formula  method  remark  log_10 K (25 °C)
[Sn(OH)4(H2O)2](aq) + H⁺(aq) + Cl⁻(aq) = [SnCl(OH)3(H2O)2](aq) + H2O  PBE0-D3(BJ)/SMD//B3LYP-D4 with no outer waters and a literature proton hydration energy  not checked against measurements, and ωB97M-V/SMD's mean absolute error on binding constants is 8.1 log units  13.2